Computed values

compound  system  method  remark  isotropic ¹¹⁵In hyperfine coupling [MHz]  principal ¹¹⁵In hyperfine value (smallest in size) [MHz]  principal ¹¹⁵In hyperfine value (middle in size) [MHz]  principal ¹¹⁵In hyperfine value (largest in size) [MHz]
low-density amorphous InGaZnO4 (4.75 g/cm³)  In atom (neighbours O at 2.10, 2.14, 2.19 and 2.37 Å; nearest metal In at 3.06 Å; 2.04 Å from the defect) with the most spin in its sphere at an O vacancy (charge +1; the missing O was bonded to 3 In; nearest metals In at 2.0 Å, In at 2.3 Å, In at 2.4 Å, Ga at 3.3 Å and Ga at 3.7 Å)  LAK on r2SCAN geometries  not checked against measurements; a learned potential made the glass; the isotropic part lacks core polarization; this form is never the stable one in HSE06  3810  3739  3750  3940